DFT results

Crystal	Method	Specific grain boundary resistance [fΩ m²]
C-doped Ru (10-14) GB (model 2, interstitial site 2)	r²SCAN (CP2K, on a learned potential's structure, mesh ang: 40, transmission mesh ang: 220)	0.475
Σ5 twist (100) grain boundary in Mo, second form, with S in hole 2	r²SCAN (our DFT code, on a learned potential's structure)	1.343
Σ13(134) Cu grain boundary with O at interstitial site 1	r²SCAN (CP2K, on a learned potential's structure, mesh ang: 28, transmission mesh ang: 130)	0.55
Σ5(210) boundary of copper with its compressed atomic site left vacant	r²SCAN (CP2K, on a learned potential's structure, mesh ang: 28, transmission mesh ang: 130)	0.145